Computed values

* C3 Ga1 Nb4 [P6<sub>3</sub>/mmc, No. 194]: r²SCAN Nb 4d PDOS at E<sub>F</sub> (states/eV/Nb atom) 0.43, Ga 4s PDOS at E<sub>F</sub> (states/eV/Ga atom) 0.049, Ga 4p PDOS at E<sub>F</sub> (states/eV/Ga atom) 0.15, C 2p PDOS at E<sub>F</sub> (states/eV/C atom) 0.083
* ordered LiMg<sub>0.5</sub>Zn<sub>0.5</sub>PdGa [P-4m2, No. 115]: r²SCAN Pd 4d PDOS at E<sub>F</sub> (states/eV/Pd atom) 0.19, Zn 3d PDOS at E<sub>F</sub> (states/eV/Zn atom) 0.010, Ga 4s PDOS at E<sub>F</sub> (states/eV/Ga atom) 0.062, Ga 4p PDOS at E<sub>F</sub> (states/eV/Ga atom) 0.61
* Ba2 Bi1 Mg1 Se5 [Cmc2<sub>1</sub>, No. 36]: r2SCAN+rVV10 Ba 5d PDOS at E<sub>F</sub> (states/eV/Ba atom) 0.093, Bi 6s PDOS at E<sub>F</sub> (states/eV/Bi atom) 0.35, Bi 6p PDOS at E<sub>F</sub> (states/eV/Bi atom) 0.069, Se 4p PDOS at E<sub>F</sub> (states/eV/Se atom) 0.91
* Ca1 Ga3 Ge1 [Cm, No. 8]: r²SCAN Ca 3d PDOS at E<sub>F</sub> (states/eV/Ca atom) 0.24, Ga 4s PDOS at E<sub>F</sub> (states/eV/Ga atom) 0.051, Ga 4p PDOS at E<sub>F</sub> (states/eV/Ga atom) 0.16, Ge 4s PDOS at E<sub>F</sub> (states/eV/Ge atom) 0.058, Ge 4p PDOS at E<sub>F</sub> (states/eV/Ge atom) 0.19
* ZrPtSn [P63mc]: r²SCAN Zr 4d PDOS at E<sub>F</sub> (states/eV/Zr atom) 0.27, Pt 5d PDOS at E<sub>F</sub> (states/eV/Pt atom) 0.088, Sn 5s PDOS at E<sub>F</sub> (states/eV/Sn atom) 0.002, Sn 5p PDOS at E<sub>F</sub> (states/eV/Sn atom) 0.056
* Ca1 La2 Pd2 [P4/mbm, No. 127]: r²SCAN Ca 3d PDOS at E<sub>F</sub> (states/eV/Ca atom) 0.50, La 5d PDOS at E<sub>F</sub> (states/eV/La atom) 1.16, La 4f PDOS at E<sub>F</sub> (states/eV/La atom) 0.12, Pd 4d PDOS at E<sub>F</sub> (states/eV/Pd atom) 0.10
* Fe3 Ni3 P2 [C2, No. 5]: r²SCAN Fe 3d PDOS at E<sub>F</sub> (states/eV/Fe atom) 0.54, Ni 3d PDOS at E<sub>F</sub> (states/eV/Ni atom) 0.38, P 3p PDOS at E<sub>F</sub> (states/eV/P atom) 0.17
* Mn4 Si7 Zr4 [I4/mmm, No. 139]: r²SCAN Zr 4d PDOS at E<sub>F</sub> (states/eV/Zr atom) 0.63, Mn 3d PDOS at E<sub>F</sub> (states/eV/Mn atom) 0.84, Si 3p PDOS at E<sub>F</sub> (states/eV/Si atom) 0.13
* Co1 In2 La6 Ni1 [P-1, No. 2]: r²SCAN La 5d PDOS at E<sub>F</sub> (states/eV/La atom) 0.71, La 4f PDOS at E<sub>F</sub> (states/eV/La atom) 0.11, Co 3d PDOS at E<sub>F</sub> (states/eV/Co atom) 0.29, Ni 3d PDOS at E<sub>F</sub> (states/eV/Ni atom) 0.14, In 5s PDOS at E<sub>F</sub> (states/eV/In atom) 0.010, In 5p PDOS at E<sub>F</sub> (states/eV/In atom) 0.88
* C1 Ga1 Ti3 [Cmcm, No. 63]: r²SCAN Ti 3d PDOS at E<sub>F</sub> (states/eV/Ti atom) 0.93, Ga 4s PDOS at E<sub>F</sub> (states/eV/Ga atom) 0.012, Ga 4p PDOS at E<sub>F</sub> (states/eV/Ga atom) 0.15, C 2p PDOS at E<sub>F</sub> (states/eV/C atom) 0.047
* Al1 Au4 Ge3 La2 [P-4m2, No. 115]: r²SCAN La 5d PDOS at E<sub>F</sub> (states/eV/La atom) 0.49, La 4f PDOS at E<sub>F</sub> (states/eV/La atom) 0.11, Au 5d PDOS at E<sub>F</sub> (states/eV/Au atom) 0.095, Al 3p PDOS at E<sub>F</sub> (states/eV/Al atom) 0.28, Ge 4s PDOS at E<sub>F</sub> (states/eV/Ge atom) 0.045, Ge 4p PDOS at E<sub>F</sub> (states/eV/Ge atom) 0.31
* Bi1 Ir1 Sc1 [F-43m, No. 216]: r²SCAN Sc 3d PDOS at E<sub>F</sub> (states/eV/Sc atom) 0.88, Ir 5d PDOS at E<sub>F</sub> (states/eV/Ir atom) 0.64, Bi 6s PDOS at E<sub>F</sub> (states/eV/Bi atom) 0.024, Bi 6p PDOS at E<sub>F</sub> (states/eV/Bi atom) 0.64
* Co7 Cr1 [P-6m2, No. 187]: r²SCAN Cr 3d PDOS at E<sub>F</sub> (states/eV/Cr atom) 0.60, Co 3d PDOS at E<sub>F</sub> (states/eV/Co atom) 0.73
* Sr2NiCu3Ge4 [P-4m2]: r²SCAN Sr 4d PDOS at E<sub>F</sub> (states/eV/Sr atom) 0.40, Ni 3d PDOS at E<sub>F</sub> (states/eV/Ni atom) 0.75, Cu 3d PDOS at E<sub>F</sub> (states/eV/Cu atom) 0.14, Ge 4s PDOS at E<sub>F</sub> (states/eV/Ge atom) 0.058, Ge 4p PDOS at E<sub>F</sub> (states/eV/Ge atom) 0.47
* Ge3 Zr5 [I4/mcm, No. 140]: r²SCAN Zr 4d PDOS at E<sub>F</sub> (states/eV/Zr atom) 1.22, Ge 4s PDOS at E<sub>F</sub> (states/eV/Ge atom) 0.017, Ge 4p PDOS at E<sub>F</sub> (states/eV/Ge atom) 0.17
* Fe1 Ga8 Lu2 [P4/mmm, No. 123]: r²SCAN Lu 5d PDOS at E<sub>F</sub> (states/eV/Lu atom) 0.33, Lu 4f PDOS at E<sub>F</sub> (states/eV/Lu atom) 0.005, Fe 3d PDOS at E<sub>F</sub> (states/eV/Fe atom) 0.89, Ga 4s PDOS at E<sub>F</sub> (states/eV/Ga atom) 0.057, Ga 4p PDOS at E<sub>F</sub> (states/eV/Ga atom) 0.17
* Fe1 Ni4 Pt7 [P-1, No. 2]: r²SCAN Fe 3d PDOS at E<sub>F</sub> (states/eV/Fe atom) 0.49, Ni 3d PDOS at E<sub>F</sub> (states/eV/Ni atom) 1.10, Pt 5d PDOS at E<sub>F</sub> (states/eV/Pt atom) 0.56
* Bi1 Fe1 La2 Y1 [P4/mmm, No. 123]: r2SCAN+rVV10 La 5d PDOS at E<sub>F</sub> (states/eV/La atom) 0.74, La 4f PDOS at E<sub>F</sub> (states/eV/La atom) 0.13, Y 4d PDOS at E<sub>F</sub> (states/eV/Y atom) 0.47, Fe 3d PDOS at E<sub>F</sub> (states/eV/Fe atom) 0.59, Bi 6s PDOS at E<sub>F</sub> (states/eV/Bi atom) 0.008, Bi 6p PDOS at E<sub>F</sub> (states/eV/Bi atom) 0.086
* RhIr5Al6 [Cmmm]: r²SCAN Rh 4d PDOS at E<sub>F</sub> (states/eV/Rh atom) 0.49, Ir 5d PDOS at E<sub>F</sub> (states/eV/Ir atom) 0.30, Al 3p PDOS at E<sub>F</sub> (states/eV/Al atom) 0.082
* Al1 Fe6 Y12 [Im-3, No. 204]: r²SCAN Y 4d PDOS at E<sub>F</sub> (states/eV/Y atom) 0.81, Fe 3d PDOS at E<sub>F</sub> (states/eV/Fe atom) 0.56, Al 3p PDOS at E<sub>F</sub> (states/eV/Al atom) 0.35
* wurtzite HgSe: r2SCAN+rVV10 Hg 5d PDOS at E<sub>F</sub> (states/eV/Hg atom) 0.002, Se 4p PDOS at E<sub>F</sub> (states/eV/Se atom) 0.011
* Al1 Mg5 Zn6 [Immm, No. 71]: r²SCAN Zn 3d PDOS at E<sub>F</sub> (states/eV/Zn atom) 0.006, Al 3p PDOS at E<sub>F</sub> (states/eV/Al atom) 0.30
* Al1 Ge2 Y2 [P4/mbm, No. 127]: r²SCAN Y 4d PDOS at E<sub>F</sub> (states/eV/Y atom) 0.46, Al 3p PDOS at E<sub>F</sub> (states/eV/Al atom) 0.14, Ge 4s PDOS at E<sub>F</sub> (states/eV/Ge atom) 0.061, Ge 4p PDOS at E<sub>F</sub> (states/eV/Ge atom) 0.20
* Ga1 Ni8 P2 [P-1, No. 2]: r²SCAN Ni 3d PDOS at E<sub>F</sub> (states/eV/Ni atom) 0.64, Ga 4s PDOS at E<sub>F</sub> (states/eV/Ga atom) 0.078, Ga 4p PDOS at E<sub>F</sub> (states/eV/Ga atom) 0.26, P 3p PDOS at E<sub>F</sub> (states/eV/P atom) 0.26
* HfPd4Al3 [R-3m]: r²SCAN Hf 5d PDOS at E<sub>F</sub> (states/eV/Hf atom) 1.07, Pd 4d PDOS at E<sub>F</sub> (states/eV/Pd atom) 0.23, Al 3p PDOS at E<sub>F</sub> (states/eV/Al atom) 0.34
* Ir4 Mn1 P3 Y2 [P-4m2, No. 115]: r²SCAN Y 4d PDOS at E<sub>F</sub> (states/eV/Y atom) 0.55, Mn 3d PDOS at E<sub>F</sub> (states/eV/Mn atom) 0.53, Ir 5d PDOS at E<sub>F</sub> (states/eV/Ir atom) 0.23, P 3p PDOS at E<sub>F</sub> (states/eV/P atom) 0.16
* Ba2 Cu1 Zn1 [Amm2, No. 38]: r²SCAN Ba 5d PDOS at E<sub>F</sub> (states/eV/Ba atom) 1.00, Cu 3d PDOS at E<sub>F</sub> (states/eV/Cu atom) 0.051, Zn 3d PDOS at E<sub>F</sub> (states/eV/Zn atom) 0.006
* ordered Zr<sub>0.75</sub>Ti<sub>0.25</sub>N [R-3m, No. 166]: r²SCAN Zr 4d PDOS at E<sub>F</sub> (states/eV/Zr atom) 0.46, Ti 3d PDOS at E<sub>F</sub> (states/eV/Ti atom) 0.84, N 2p PDOS at E<sub>F</sub> (states/eV/N atom) 0.11
* Mg4 Pt5 Y1 [P4/mmm, No. 123]: r²SCAN Y 4d PDOS at E<sub>F</sub> (states/eV/Y atom) 0.35, Pt 5d PDOS at E<sub>F</sub> (states/eV/Pt atom) 0.15
* As3 Sc1 Y2 [P-3m1, No. 164]: r²SCAN Y 4d PDOS at E<sub>F</sub> (states/eV/Y atom) 0.098, Sc 3d PDOS at E<sub>F</sub> (states/eV/Sc atom) 0.10, As 4s PDOS at E<sub>F</sub> (states/eV/As atom) 0.00, As 4p PDOS at E<sub>F</sub> (states/eV/As atom) 0.073
* Ga2 La6 Ru1 [P-62m, No. 189]: r²SCAN La 5d PDOS at E<sub>F</sub> (states/eV/La atom) 0.92, La 4f PDOS at E<sub>F</sub> (states/eV/La atom) 0.10, Ru 4d PDOS at E<sub>F</sub> (states/eV/Ru atom) 0.54, Ga 4s PDOS at E<sub>F</sub> (states/eV/Ga atom) 0.011, Ga 4p PDOS at E<sub>F</sub> (states/eV/Ga atom) 0.44
* Cu2 La1 Zn1 [R-3m, No. 166]: r²SCAN La 5d PDOS at E<sub>F</sub> (states/eV/La atom) 1.29, La 4f PDOS at E<sub>F</sub> (states/eV/La atom) 0.13, Cu 3d PDOS at E<sub>F</sub> (states/eV/Cu atom) 0.090, Zn 3d PDOS at E<sub>F</sub> (states/eV/Zn atom) 0.010